Simulation summary

a Ga vacancy near the interface of HfO2 on GaN(0001), 3.5 Å into the GaN from interface 1, the Ga face, (0001), of GaN against HfO2, at a site bonded to 4 N
functional: HSE06
remark: one site in one model; the defect moves or rebonds away from this site; includes a wider rearrangement of the stack; this method missed its lab check
+3/+2 trap level above the GaN valence band edge: 1.32 eV
conduction band minimum of GaN minus the (+3/+2) charge transition level: 1.89 eV
thermodynamic charge-state transition energy (+3/+2) measured from the valence band top of amorphous HfO₂: 2.41 eV
thermodynamic transition level (+3/+2), energy below the conduction band minimum of amorphous HfO₂: 3.14 eV
+2/-2 trap level above the GaN valence band edge: 1.67 eV
conduction band minimum of GaN minus the (+2/-2) charge transition level: 1.54 eV

N3≡Ga• + SH near the polar-face SiO₂/GaN interface, depth 0.6 Å in the GaN, Ga-polar (0001) face against SiO₂, interface 1
functional: r²SCAN
remark: one site in one model; a lower structure may be missing; the passivant also bonds to other atoms; a nearby site is lower; a lower state of another sort isn't counted; its depth differs with its charge; the same calculation in HSE06 missed its lab check
+2/0 trap level above the GaN valence band edge: 0.03 eV

nitrogen vacancy with an added hydrogen atom near the interface of Al₂O₃ deposited on GaN(0001), depth 1.5 Å in the GaN, Ga-polar (0001) face against Al₂O₃, interface 1
functional: r²SCAN
remark: one site in one model; a metastable level in HSE06; the passivant doesn't stay bonded at the defect; includes a wider rearrangement of the stack; its depth differs with its charge; the same calculation in HSE06 missed its lab check
+4/+3 trap level above the GaN valence band edge: 1.84 eV

near-interface H_i at the GaN(0001)/Al₂SiO₅ interface, 2.3 Å from interface 2 into the amorphous Al₂SiO₅ layer, N-polar GaN(0001̄) in contact with a-Al₂SiO₅, +1 charge state bonded to 2 O, -1 charge state bonded to 1 Al
functional: HSE06
remark: one site in one model; this method missed its lab check
+1/-1 trap level above the GaN valence band edge: 2.71 eV
conduction band minimum of GaN minus the (+1/-1) charge transition level: 0.50 eV
thermodynamic charge-state transition energy (+1/-1) measured from the valence band top of amorphous Al₂SiO₅: 3.63 eV
thermodynamic transition level (+1/-1), energy below the conduction band minimum of amorphous Al₂SiO₅: 2.09 eV

V_N–F complex near the pseudomorphic Al₀.₂₅Ga₀.₇₅N/GaN(0001) interface, 1.0 Å into the Al0.25Ga0.75N from interface 1, the Ga face, (0001), of GaN against Al0.25Ga0.75N
functional: HSE06
remark: one site in one model; this method missed its lab check
+2/0 trap level above the GaN valence band edge: 2.74 eV

Ga DB backed by three N atoms near the GaN(11̄00)/Si₃N₄ interface, d_int = 0.6 Å (in GaN, from interface #1)
functional: HISS
remark: one site in one model; one charge is only metastable; the same calculation in HSE06 failed its lab check on Si and SiC
0/-1 trap level above the GaN valence band edge: 4.19 eV